Computed values

* the reaction SiBr2I* → SiBrI* + Br* on Si/Ti-terminated C54-TiSi2(131) (axes a < b < c): harmonic transition-state theory on optB88-vdW//rev-vdW-DF2 (remark: the same calculation in rev-vdW-DF2 missed its lab check on barriers; a bond is so stretched that an adsorbate may be little more than its pieces) log10 of the reverse rate coefficient in s⁻¹ per surface site at 300 °C, for unit coverages of the reacting species 1.1
* reaction SiH4* + Cl* → SiH3* + HCl* on Ni-terminated δ-Ni2Si(100) (axes b < a < c) precovered with 5.7 Cl per nm², A = 1.05 nm²: harmonic transition-state theory on r2SCAN+rVV10//rev-vdW-DF2 (remark: the same calculation in rev-vdW-DF2 missed its lab check on clean surfaces' barriers; an adsorbed state may be short-lived; the barrier may be too high, as the path starts above the reactants' lowest state) log10 of the reverse rate coefficient in s⁻¹ per surface site at 300 °C, for unit coverages of the reacting species 1.3
* bond-breaking step HCOOH* → COOH* + H* on iodine-precovered molybdenum (110), 5.3 I nm⁻², A = 1.12 nm²: harmonic transition-state theory on RPBE//rev-vdW-DF2 (remark: the barrier may be too high, as the path starts above the reactants' lowest state; the layer rearranges into a higher form than its reference, and a lower one may exist) log10 of the reverse rate coefficient in s⁻¹ per surface site at 300 °C, for unit coverages of the reacting species 4.9
* reaction Pt(MeCp)(CH3)3* → Pt(MeCp)(CH2)(CH3)2* + H* on Pt(111): harmonic transition-state theory on RPBE//rev-vdW-DF2 (remark: an adsorbate's ring lies on the surface, and has nearly left its metal) log10 of the reverse rate coefficient in s⁻¹ per surface site at 300 °C, for unit coverages of the reacting species 3.4
* Si$_{3}$H$_{8}$* dissociation to SiH$_{3}$SiHSiH$_{3}$* and H* on the Co/Si-terminated CoSi(100) surface at a preadsorbed Cl coverage of 8.5 nm⁻², A = 1.17 nm²: harmonic transition-state theory on RPBE//rev-vdW-DF2 (remark: the surface itself rearranges; the layer rearranges into a higher form than its reference, and a lower one may exist; the barrier may be too low, as DFT didn't follow the whole path) log10 of the reverse rate coefficient in s⁻¹ per surface site at 300 °C, for unit coverages of the reacting species 7.8, decadic logarithm of the reactive sticking coefficient at 300 °C in the absence of blocking by the layer -31.3
* reaction Rh(EtCp)* → Rh(cyclo[C(CHCH3)CHCHCHCH])* + H* on Rh(100): harmonic transition-state theory on optB88-vdW//rev-vdW-DF2 (remark: the same calculation in rev-vdW-DF2 missed its lab check on barriers; an adsorbate's ring lies on the surface, and has nearly left its metal) log10 of the reverse rate coefficient in s⁻¹ per surface site at 300 °C, for unit coverages of the reacting species 1.6
* reaction Ru(chd)(CO)2* → Ru(chd)(CO)* + CO* on Ru(10-15), chd: 1,3-cyclohexadiene: harmonic transition-state theory on RPBE//rev-vdW-DF2 (remark: an adsorbate's ring lies on the surface, and has nearly left its metal) log10 of the reverse rate coefficient in s⁻¹ per surface site at 300 °C, for unit coverages of the reacting species 13.1
* the reaction NiCl2* → NiCl* + Cl* on Si-terminated NiSi2(111) precovered with 8.7 Cl per nm², 1.15 nm² cell: harmonic transition-state theory on RPBE//rev-vdW-DF2 (remark: the surface itself rearranges; the layer rearranges into a higher form than its reference, and a lower one may exist; the saddle has no imaginary mode on a rigid slab) log10 of the reverse rate coefficient in s⁻¹ per surface site at 300 °C, for unit coverages of the reacting species 4.2
* the reaction O3* → O2* + O* on Ir(111) precovered with 1.2 (EtCp) per nm², 1.61 nm² cell: harmonic transition-state theory on optB88-vdW//rev-vdW-DF2 (remark: the same calculation in rev-vdW-DF2 missed its lab check on clean surfaces' barriers; no saddle, as the path falls straight to the products) log10 of the reverse rate coefficient in s⁻¹ per surface site at 300 °C, for unit coverages of the reacting species -5.2, decadic logarithm of the reactive sticking coefficient at 300 °C in the absence of blocking by the layer 0.0
* the reaction SiH2I2* → SiH2I* + I* on Si-terminated CoSi2(111) precovered with 6.3 CH2CHCH2 per nm², 1.12 nm² cell: harmonic transition-state theory on rev-vdW-DF2 (remark: this method missed its lab check on clean surfaces' barriers; the surface itself rearranges; the layer rearranges into a higher form than its reference, and a lower one may exist; the search may have missed a lower arrangement of the layer; a lower path may have been missed; no saddle, and the path may rise further) log10 of the reverse rate coefficient in s⁻¹ per surface site at 300 °C, for unit coverages of the reacting species 9.2
* SiH$_{2}$I$_{2}$* → SiH$_{2}$I* + I* on Ru/Si-terminated CsCl-type RuSi(110) with 7.2 Cl/nm² preadsorbed, A = 0.97 nm²: harmonic transition-state theory on optB88-vdW//rev-vdW-DF2 (remark: the same calculation in rev-vdW-DF2 missed its lab check on clean surfaces' barriers; the layer rearranges into a higher form than its reference, and a lower one may exist; the surface itself rearranges; only an estimate, as no saddle converged) log10 of the reverse rate coefficient in s⁻¹ per surface site at 300 °C, for unit coverages of the reacting species 5.3
* Si$_{3}$H$_{8}$(ads) → SiH$_{3}$SiH$_{2}$SiH$_{2}$(ads) + H(ads) on NbSi$_{2}$(10$\bar{1}$2) (Si termination, Br precoverage 6.5 nm⁻²), A = 1.53 nm²: harmonic transition-state theory on RPBE//rev-vdW-DF2 (remark: the surface itself rearranges; an adsorbed state may be short-lived; the layer rearranges into a higher form than its reference, and a lower one may exist; the barrier may be far too high, as the top wasn't joined to the reactant; getting through the layer probably has a higher barrier; no saddle, as the path falls straight to the products) log10 of the reverse rate coefficient in s⁻¹ per surface site at 300 °C, for unit coverages of the reacting species 10.2
* *AlH(CH$_{3}$)$_{2}$ decomposition to *AlH(CH$_{3}$) + *CH$_{3}$ over the Al-terminated (110) facet of Al$_{3}$Ti already covered by 15.0 F adatoms per nm², A = 1.4 nm²: harmonic transition-state theory on RPBE//rev-vdW-DF2 (remark: the surface itself rearranges; the layer rearranges into a lower form than its reference; the layer has a lower arrangement that the search missed; the barrier may be too high, as the path starts above the reactants' lowest state; the saddle has no imaginary mode on a rigid slab; the layer rearranges into a higher form than its reference, and a lower one may exist; may include a further rebuilding of the surface; the saddle is mainly another motion than the bond's breaking) log10 of the reverse rate coefficient in s⁻¹ per surface site at 300 °C, for unit coverages of the reacting species -16.5
* the reaction SiH3Cl* → SiH2Cl* + H* on Ni/Si-terminated NiSi(111) precovered with 8.6 CO per nm², 1.16 nm² cell: harmonic transition-state theory on rev-vdW-DF2 (remark: this method missed its lab check on clean surfaces' barriers; the surface itself rearranges; the layer rearranges into a higher form than its reference, and a lower one may exist) log10 of the reverse rate coefficient in s⁻¹ per surface site at 300 °C, for unit coverages of the reacting species 1.6
* SiH$_{4}$(ads) → SiH$_{3}$(ads) + H(ads) on TaSi$_{2}$(10$\bar{1}$2) (Si termination, Br precoverage 7.9 nm⁻²), A = 1.53 nm²: harmonic transition-state theory on rev-vdW-DF2 (remark: this method missed its lab check on clean surfaces' barriers; the surface itself rearranges; an adsorbed state may be short-lived; the layer has a lower arrangement that the search missed; the layer rearranges into a higher form than its reference, and a lower one may exist; may include a further rebuilding of the surface; getting through the layer probably has a higher barrier) log10 of the reverse rate coefficient in s⁻¹ per surface site at 300 °C, for unit coverages of the reacting species 8.1
* reaction Cu(CH3CH(CH2)CH3)* + H* → Cu* + CH3CH(CH3)CH3* on Al/Cu-terminated θ-CuAl2(101): harmonic transition-state theory on optB88-vdW//rev-vdW-DF2 (remark: the same calculation in rev-vdW-DF2 missed its lab check on barriers; the barrier may be far too high, as the path may not begin at the reactant's lowest pose; the path may not begin at the reactant's pose) log10 of the reverse rate coefficient in s⁻¹ per surface site at 300 °C, for unit coverages of the reacting species -0.2